DFT results

crystal & space group & functional & remark & magnetic moment per atom [Bohr magnetons per atom] & lab value \\
\hline
Fe3Ni & P6_3/mmc, no. 194 & PBEsol & - & 0.00 & - \\
beta-CuI & P-3m1, no. 164 & r2SCAN+rVV10 & - & 0.00 & - \\
SmFeO3 & R3c & r2SCAN & 4f moments left out & 0.00 & SmFeO3 (orthoferrite, Pnma): saturation moment per atom 0.0082 μB (in a saturating field, weak ferromagnetic moment of canted antiferromagnet) \\
ScWAs3 & Pnma, no. 62 & r2SCAN+rVV10 & - & 0.00 & - \\
BiO2 & C2/c, no. 15 & r2SCAN & - & 0.00 & - \\
Cu2Au4O3 & P4_2/nnm, no. 134 & r2SCAN & - & 0.00 & - \\
Ag3RuCl6 & R-3m, no. 166 & r2SCAN+rVV10 & - & 0.00 & - \\
W4CrFePtCu & Pma2, no. 28 & r2SCAN & - & 0.14 & - \\
SrAgAl & Pmma, no. 51 & r2SCAN & - & 0.00 & - \\
Ag2InAlTe4 & I-4 & r2SCAN+rVV10 & - & 0.00 & - \\
MgCd2ZnTe4 & I-4, no. 82 & r2SCAN & - & 0.00 & - \\
Sr3PtC2 & R3m & r2SCAN & - & 0.00 & - \\
ZrSiSe4 & Cmcm & r2SCAN+rVV10 & - & 0.00 & - \\
NiCu4P2 & Cmcm, no. 63 & r2SCAN+rVV10 & - & 0.00 & - \\
SnMoN & P321, no. 150 & r2SCAN+rVV10 & - & 0.00 & - \\
TlBa2Hf2TaO9 & P-3m1, no. 164 & r2SCAN & - & 0.00 & - \\
YBeVO4 & P2_1/m, no. 11 & r2SCAN & - & 0.00 & - \\
Ta3AgSi & Pc, no. 7 & r2SCAN & - & 0.00 & - \\
Fe5GaGe2 & I4/mmm, no. 139 & r2SCAN & - & 1.68 & - \\
ZrNO4 & P21 & r2SCAN+rVV10 & - & 0.00 & - \\
Y4ZrSi & Cmcm, no. 63 & r2SCAN & the magnetic order is undecided & 0.13 & - \\
W4CrSi3 & I4/mcm, no. 140 & r2SCAN & - & 0.00 & - \\
Fe3CoSb4 & P-3m1, no. 164 & r2SCAN & - & 0.00 & - \\
Hg2Cd3Se5 & Cmc21 & r2SCAN+rVV10 & - & 0.00 & - \\